Calculated properties

We ran r2SCAN on monoclinic Cu2GeS2Te [Cc] and found that its modulus of rigidity (G) is 31 GPa and its Young's modulus of elasticity is 81 GPa.
We ran r2SCAN+rVV10 on tetragonal AuOSc3 [I4/mcm] and found that its E_f is -1.81 eV per atom.
We ran r2SCAN on tetragonal BaBi2KO6(101) surface [I-42m] and found that its surface formation energy is 0.86 J m-2.
When tetragonal Mn2P2Sr [I4/mmm] is calculated with r2SCANh, the mean atomic volume is 20.4 Å^3/atom.
We ran G0W0@r2SCAN (with r2SCAN's spin-orbit coupling added) on Pb5Zr3Ti2O15 [Cm] and found that its computed spin-orbit-corrected G0W0 minimum direct gap is 4.01 eV and its computed ΔE_g (direct minus fundamental, SOC-corrected G0W0) is 0.00 eV.
When orthorhombic sodium chromate [Cmcm] (gap: own, wavelength: 203, period: 106, width: 32, height: 158) is calculated with r2SCAN, with independent particles, the n_film(203 nm) is 1.82 and the k_film(203 nm) is 0.39.
When orthorhombic Mo3Ti(112) surface [Immm] is calculated with r2SCAN, the surface formation energy is 2.78 J m-2.
We ran PBEsol+U+V (U and V by linear response) on rhombohedral MoO6V3 [R3] (element: V) and found that its maximum atomic moment m_max within PBEsol+U+V is 1.55 μB.
We ran r2SCAN on tetragonal CaCu2Ga2 [P4/nmm] and found that its photon-energy span of the hyperbolic band is 0.00 eV, its chroma C* is 7, its CIELAB lightness is 89, its a* (CIE 1976 L*a*b*) is -2, its b* value is 6 and its minimum ħω_p over polarizations is 4.48 eV.
We ran r2SCAN on rhombohedral CHfNZr [R3m] and found that its bulk modulus B_0 is 255 GPa.
We ran r2SCAN, from the optical spectrum on tetragonal BiSi2Zr5 [I4/mcm] and found that its plasma frequency of the conduction electrons is 2.41 eV.
We ran r2SCAN on Ba2Cd3Bi4 [Cmce] and found that its bulk modulus B_0 is 38 GPa.
We ran HSE06 on monoclinic lead metaniobate [C2/c] and found that its E_f is -2.44 eV per atom.
We ran r2SCAN+rVV10 on trigonal As2HfLi2 [P-3m1] and found that its bulk modulus B_0 is 65 GPa.
We ran r2SCAN on monoclinic Ag2HgS3SiTe [Cm] and found that its ρ is 5.72 g/cm3, its energy relative to competing phases is 70 meV per atom and its crystal binding energy relative to isolated atoms is 3.07 eV per atom.
When monoclinic MoO5Sn2 [P21/c] is calculated with AMSET (on r2SCAN's bands), the photodiode electron mobility μ_n is 3.2 cm²/(V s) and the photodiode hole mobility μ_h is 3.3 cm²/(V s).
We ran r2SCAN on aluminate sodalite Al6Cd4O12Te and found that its computed VBM–CBM gap is 3.13 eV.
When LaPdO3 [Pnma] is calculated with anisotropic Eliashberg theory in r2SCAN, the r2SCAN superconducting critical temperature from the anisotropic Eliashberg equations is 9.7 K.
When tetragonal Ga4GeSb2Te(102) surface [I-42m] is calculated with r2SCAN+rVV10, the surface formation energy is 0.72 J m-2.
We ran Boltzmann equation in r2SCAN on orthorhombic BeCd2Te3 [Cmc21] (temperature: 300) and found that its BTE-calculated mean phonon thermal conductivity κ_ph at 300 K using the r²SCAN functional is 4.56 W/(m K), its r2SCAN phonon thermal conductivity κ_ph in the direction of poorest heat conduction at 300 K is 4.32 W/(m K), its ratio of κ_L in the most conductive direction to that in the least conductive at 300 K (Boltzmann transport, r²SCAN) is 1.12, its mean fractional phonon linewidth at T = 300 K from r²SCAN Boltzmann transport calculations is 1.02 % and its off-diagonal share of the lattice thermal conductivity at 300 K from r2SCAN Boltzmann transport is 1.51 %.
We ran r2SCAN+rVV10 on orthorhombic AlCuHg2Te4 [Pmn21] and found that its modulus of rigidity (G) is 18 GPa and its Young's modulus of elasticity is 49 GPa.
We ran rev-vdW-DF2 on orthorhombic NbS8Ta2W [Imm2] and found that its ρ is 6.60 g/cm3, its energy relative to competing phases is 6 meV per atom and its electronic density of states at the Fermi level N(E_F) is 0.60 per eV per atom.
We ran r2SCANh on Ba2InSbO6 [Fm-3m] and found that its mean atomic volume is 14.1 Å^3/atom.
We ran r2SCAN+rVV10 on alpha-antimony telluride and found that its κ_lat along the highest-conductivity axis (T = 300 K, r2SCAN+rVV10) is 2.1 W/(m K).